## gamma-Si₃N₄, +2.4% uniaxial strain along [001]
r2SCAN results
energy relative to the unstrained cell: 6.512 meV/atom
uniaxial stress, positive in tension: 10.69 GPa

## MgHgTe2 in P-4m2, -1% biaxial strain in the (001) plane
r2SCAN results
energy relative to the unstrained cell: 0.836 meV/atom
mean in-plane stress, positive in tension: -0.392 GPa

## monoclinic Cs₂HfCl₄Br₂ in C2/m, +3% biaxial strain in the (100) plane, other dimensions held
PBEsol results
energy relative to the unstrained cell: 3.912 meV/atom
mean in-plane stress, positive in tension: 0.568 GPa

## MgZn3O4 in P-4m2, +3% biaxial strain in the (001) plane, other dimensions held
r2SCAN results
energy relative to the unstrained cell: 18.34 meV/atom
mean in-plane stress, positive in tension: 7.926 GPa

## trigonal Ga₅Al₃TeSe₇ in P3m1, -2.25% biaxial strain in the (0001) plane, other dimensions held
rVV10 results
energy relative to the unstrained cell: 9.516 meV/atom
mean in-plane stress, positive in tension: -2.702 GPa

## CdZnSe2 in P-4m2, +1% biaxial strain in the (001) plane
Stillinger-Weber (force field) results
energy relative to the unstrained cell: 1.614 meV/atom
mean in-plane stress, positive in tension: 1.016 GPa

## fluorite CaF₂, -0.75% uniaxial strain along [111]
PET-OMAD-S (machine-learned potential) results
energy relative to the unstrained cell: 0.207 meV/atom
uniaxial stress, positive in tension: -0.678 GPa

## Mg2Al2Te4Se in P-3m1, +1% uniaxial strain along [1-100], other dimensions held
vdW-DF2 results
energy relative to the unstrained cell: 0.527 meV/atom
uniaxial stress, positive in tension: 0.589 GPa

## orthorhombic YSc₂InN₄ in Pmm2, +2% biaxial strain in the (010) plane
PBEsol results
energy relative to the unstrained cell: 10.30 meV/atom
mean in-plane stress, positive in tension: 6.500 GPa

## LiNbO3-type ZnSnO3 in R3c, +3% uniaxial strain along [1-100]
rigid-ion Morse (force field) results
energy relative to the unstrained cell: 7.338 meV/atom
uniaxial stress, positive in tension: 7.021 GPa

## Bi2O2Te in I4/mmm, +1.6% biaxial strain in the (001) plane
r2SCAN results
energy relative to the unstrained cell: 5.680 meV/atom
mean in-plane stress, positive in tension: 2.732 GPa
density of states within about 0.2 eV of the Fermi level: 0.036 states/eV per atom

## orthorhombic CoB in Pnma, -1.6% biaxial strain in the (001) plane
HISS results
energy relative to the unstrained cell: 7.296 meV/atom
mean in-plane stress, positive in tension: -10.28 GPa

## tetragonal ordered Sn₀.₅Ge₀.₅O₂ in I4̄m2, -2.4% biaxial strain in the (001) plane
MACE-MPA-0+D3(BJ) (machine-learned potential) results
energy relative to the unstrained cell: 10.58 meV/atom
mean in-plane stress, positive in tension: -5.719 GPa

## Mg2PbSiSb4 in I-4, +1.6% biaxial strain in the (001) plane, other dimensions held
PBEsol results
energy relative to the unstrained cell: 4.479 meV/atom
mean in-plane stress, positive in tension: 1.321 GPa

## rhombohedral CsIF₆ in R3̄, +2% biaxial strain in the (10-10) plane, other dimensions held
vdW-DF3-opt2 results
energy relative to the unstrained cell: 1.174 meV/atom
mean in-plane stress, positive in tension: 0.692 GPa

## rutile GeO2 in P42/mnm, +1% uniaxial strain along [110]
PET-OMat-S (machine-learned potential) results
energy relative to the unstrained cell: 1.040 meV/atom
uniaxial stress, positive in tension: 3.384 GPa

## epsilon-InSe, +3.38% shear strain between [1-100] and [0001]
r²SCAN+D3(BJ) results
energy relative to the unstrained cell: 0.934 meV/atom
shear stress: 0.289 GPa

## rhombohedral SrNiF₆ in R3̄m, -4.5% biaxial strain in the (11-20) plane
r2SCAN results
remark: doubtful: two programs disagree under PBEsol
energy relative to the unstrained cell: 24.69 meV/atom

## tetragonal ordered AlP₀.₅As₀.₅ in P4̄m2, +2.4% uniaxial strain along [001]
PBEsol results
energy relative to the unstrained cell: 3.078 meV/atom
uniaxial stress, positive in tension: 1.961 GPa

## paratellurite (TeO₂), -1.2% uniaxial strain along [100]
r²SCAN+rVV10 results
energy relative to the unstrained cell: -0.046 meV/atom
uniaxial stress, positive in tension: 0.059 GPa

## trigonal ordered Si₀.₅Ge₀.₅ in P3̄m1, -0.75% biaxial strain in the (0001) plane
BEEF-vdW results
energy relative to the unstrained cell: 1.587 meV/atom
mean in-plane stress, positive in tension: -1.474 GPa

## Bi2In2S5O in P1, -2.25% biaxial strain in the (010) plane
PBEsol results
energy relative to the unstrained cell: 6.618 meV/atom
mean in-plane stress, positive in tension: -2.074 GPa

## Nb2MoO8 in P1, +0.8% biaxial strain in the (001) plane
SevenNet-l3i5 (machine-learned potential) results
energy relative to the unstrained cell: 1.014 meV/atom
mean in-plane stress, positive in tension: 1.345 GPa

## B2AsSb in P-4m2, +3% shear strain between [100] and [001]
WC results
energy relative to the unstrained cell: 5.219 meV/atom
shear stress: 3.440 GPa

## Hg3ZnSe4 in R3m, +2% biaxial strain in the (11-20) plane, other dimensions held
r²SCANh results
energy relative to the unstrained cell: 8.211 meV/atom
mean in-plane stress, positive in tension: 2.263 GPa

## rhombohedral NiSnF₆ in R3̄, -3% uniaxial strain along [0001]
MACE-MPA-0 (machine-learned potential) results
energy relative to the unstrained cell: 2.520 meV/atom
uniaxial stress, positive in tension: -1.703 GPa

## orthorhombic AlInGa₂As₃Sb in Amm2, +3% biaxial strain in the (001) plane
PET-MAD-S 1.6 (machine-learned potential) results
energy relative to the unstrained cell: 12.04 meV/atom
mean in-plane stress, positive in tension: 2.452 GPa

## VBiO5 in C2/c, +0.75% biaxial strain in the (001) plane
r2SCAN results
energy relative to the unstrained cell: 0.459 meV/atom
mean in-plane stress, positive in tension: 0.624 GPa

## HgCd3O4 in Pmmm, +3% uniaxial strain along [010]
optB88-vdW results
energy relative to the unstrained cell: 3.348 meV/atom
uniaxial stress, positive in tension: 2.696 GPa

## tetragonal MgAs₂ in I4₁22, +1.8% shear strain between [110] and [001]
PET-OMat-S+D3(BJ) (machine-learned potential) results
energy relative to the unstrained cell: 0.531 meV/atom
shear stress: 0.389 GPa

## tetragonal K₂Li₂SeTe in P4mm, -1.2% uniaxial strain along [110]
PBEsol results
energy relative to the unstrained cell: 0.547 meV/atom
uniaxial stress, positive in tension: -0.507 GPa

## orthorhombic perovskite BaTiO₃, +1.5% shear strain between [001] and [010]
PET-OMat-S (machine-learned potential) results
energy relative to the unstrained cell: 0.127 meV/atom
shear stress: 0.191 GPa